Task: estimate the BEEF-vdW result for Zr4Ta2C5 in C2/m.
Answer: E_form -0.85 eV/atom

Q: What does PBEsol give for a (010) slab of In2GeTe6 in C2/c (13.4 Å thick)?
A: The nearest-neighbor distance averaged over all atoms is 2.678 angstrom, the geometric slab thickness excluding atomic radii is 13.23 angstrom and the shortest nearest-neighbor distance is 2.572 angstrom.

Task: estimate the PBEsol result for the (010) surface of Sc3Te2S2 in C2/m (9.4 Å film).
Answer: D(E) averaged from about 0.2 eV below to about 0.2 eV above EF 0.392 states/eV per atom

Task: estimate the rMS-RPBEl result for Hg2SiS4 in I-42m (remark: doubtful: it includes the strain energy of another functional's geometry).
Answer: E_form -0.30 eV/atom

Task: estimate the HSE06 result for MgCdZnSe3 in P3m1.
Answer: calculated largest spacing between adjacent energy levels near the Fermi level 2.063 eV and calculated energy gap between occupied and unoccupied states 2.063 eV

Q: What does HSE06 give for a (110) film of WIr3Co2 (about 8 Å thick (on the ordered crystal's own axes), with Cu for the outermost Co)?
A: The calculated band-gap energy is 0.00 eV.

Task: estimate the r2SCAN result for a Sc-on-W substitution (ScW) in hexagonal tungsten monocarbide (sublattice concentration 1/18).
Answer: D(E) averaged from about 0.4 eV below to about 0.4 eV above EF 0.288 states/eV per atom

Task: estimate the MS1 result for a (0001) film of Sc3Rh2 (about 11 Å thick, with Zr for the outermost Sc).
Answer: WF 2.65 eV

Q: What does HSE03 give for a (100) slab of SrZnO2 (strontium zincate) in Pnma (5.8 Å thick) (remark: doubtful: the cells may differ in a second way, such as a distortion that only some of them made, so their differences needn't come from the stated change)?
A: The electron affinity χ is 3.13 eV.

Q: What does HLE16 give for a (100) slab of ScTaCo2Bi2 in Pmn21 (4.3 Å thick)?
A: The calculated direct band gap is 0.526 eV.

Task: estimate the PBEsol result for a (100) slab of LuCuCoP2 in I-4m2 (5.6 Å thick).
Answer: surface formation energy 1.71 J/m2

Task: estimate the r2SCAN result for a (001) slab of LaCrS3 in Pnma (19.4 Å thick).
Answer: electron affinity χ 4.22 eV

Task: estimate the PBEsol result for the (100) surface of Pd7Ni5 in C2/m (16.3 Å film).
Answer: D(E) averaged from about 0.2 eV below to about 0.2 eV above EF 1.578 states/eV per atom, spin polarisation of the electronic states near the Fermi level -69.52 % and maximum local spin moment 0.889 Bohr magnetons

Q: What does PBEsol give for Pd3Pt3Ge8 in P2/m?
A: The density is 10.19 g/cc, the nearest-neighbor distance averaged over all atoms is 2.535 angstrom, the cell length a is 6.830 angstrom, the cell parameter along the b axis is 3.966 angstrom, the c-axis length is 9.227 angstrom and the lattice angle β of the conventional cell is 104.3 degrees.

Task: estimate the OFR2 result for ZrMo3C2N2 in C2/m.
Answer: D(E) averaged from about 0.2 eV below to about 0.2 eV above EF 0.261 states/eV per atom

Task: estimate the r2SCAN result for Cl substituting for P in Y8GeP3Se4 in R-3m (1 in 6).
Answer: cell length a 8.111 angstrom, c-axis length 20.05 angstrom, avg. dopant–NN distance (6 neighbors) 2.938 angstrom and ΔV/V (per-atom volumes) -0.098 %

Q: What does PBEsol give for a (10-10) slab of MnHfSb2 in P-3m1 (10.3 Å thick)?
A: The D(E) averaged from about 0.2 eV below to about 0.2 eV above EF is 0.651 states/eV per atom, the spin polarisation of the electronic states near the Fermi level is 6.53 % and the maximum local spin moment is 3.534 Bohr magnetons.

Q: What does r2SCAN give for a Mg-on-In substitution (MgIn) (site 2 of 3) in CoIn6 in P4/mmm (sublattice concentration 1/24)?
A: The cell length a is 4.455 angstrom, the c-axis length is 8.060 angstrom, the avg. dopant–NN distance (12 neighbors) is 3.256 angstrom and the ΔV/V (per-atom volumes) is -1.073 %.

Task: estimate the AM05 result for a Hf-on-Sc substitution (HfSc) (site 2 of 2) in Sc2PbZrO6 in R3 (sublattice concentration 1/8) (remark: doubtful).
Answer: total spin magnetic moment of the cell 0.407 Bohr magnetons and maximum local spin moment 0.013 Bohr magnetons

Q: What does PBEsol give for a Zn-on-Al substitution (ZnAl) (site 2 of 7) in InAl7As8 in R3m (sublattice concentration 1/21)?
A: The ΔE_sub is 1.04 eV.

Task: estimate the r2SCAN+SOC result for a K-on-Ba substitution (KBa) in Ba2IrO4 in I4/mmm (sublattice concentration 1/10) (remark: doubtful: it includes the strain energy of another functional's geometry).
Answer: ΔE_sub 2.85 eV

Task: estimate the HSE06 result for a Ru-on-Rh substitution (RuRh) in ScRhTe in F-43m (sublattice concentration 1/8) (remark: doubtful: it includes the strain energy of another functional's geometry).
Answer: ΔE_sub 1.54 eV

Q: What does rVV10 give for an atomically thin sheet of VTaCSe2 in P3m1 (layer count 1)?
A: The energy of cleavage is 0.50 J/m2.

Q: What does PBEsol give for AlInSb2 in Amm2?
A: The V/N is 25.1 A^3/atom.

Task: estimate the PET-OMat-S (machine-learned potential) result for a (100) slab of Co2Pt2Cu3 in C2/m (10.2 Å thick).
Answer: surface formation energy 2.04 J/m2

Q: What does r2SCAN give for a neutral vacant B site (VB) in KZn2BO3Br2 in R32 (36-atom supercell)?
A: The total spin magnetic moment of the cell is 3 Bohr magnetons and the maximum local spin moment is 0.786 Bohr magnetons.

Task: estimate the PBEsol result for a Sc-on-Zr substitution (ScZr) in ZrGaAl2 in P4/mmm (sublattice concentration 1/8).
Answer: D(E) averaged from about 0.4 eV below to about 0.4 eV above EF 0.423 states/eV per atom

Q: What does PBEsol give for a neutral vacant Mg site (VMg) in Mg2GeO4 (magnesium orthogermanate) in Fddd (28-site supercell, all Δμ = 0 relative to the elemental phases)?
A: The E_f is 8.63 eV.

Q: What does r2SCAN give for Cu substituting for Zn in LaZnC in C2/m (1 in 8)?
A: The cell length a is 7.710 angstrom, the cell parameter along the b axis is 4.010 angstrom, the c-axis length is 8.067 angstrom, the avg. dopant–NN distance (3 neighbors) is 2.417 angstrom and the ΔV/V (per-atom volumes) is -1.001 %.

Q: What does PET-OMAD-S (machine-learned potential) give for Sc3RuPt2 in P-3m1 (remark: without LO-TO splitting)?
A: The top zone-centre optical mode is 258 cm-1.

Q: What does PBEsol give for MnGaIn in Amm2?
A: The polycrystalline P-wave velocity is 4.696 km/s, the vt (polycrystal) is 2.729 km/s and the Debye temperature from elastic wave velocities is 345.0 K.

Q: What does HSE06 give for a (100) slab of AgCuIn2S4 in I-42m (5.6 Å thick)?
A: The electron affinity χ is 4.19 eV.